Calculated properties

Q: What does DFT-r2SCAN give for CaBi2TaO8 [Cmmm]?
A: The Vzz at the Ca nucleus is 4.17 ×10²¹ V/m², the η of the EFG at Ca is 0.36, the magnitude of e²qQ/h at the Ca site is 4.12 MHz, the frequency of the uppermost Ca NQR line is 0.870 MHz, the Vzz at the Bi nucleus is 17.1 ×10²¹ V/m² and the η of the EFG at Bi is 0.49.

Task: estimate the DFT-r2SCAN result for CaAg2Ga2 [I4/mmm].
Answer: bulk elastic modulus 67 GPa